DFT results

* ordered SnHg₂Se₁.₅Te₁.₅ (Cm, monoclinic): MACE-MPA-0 (machine-learned potential) lowest optical phonon at the zone centre (negative if imaginary) 17.44 cm⁻¹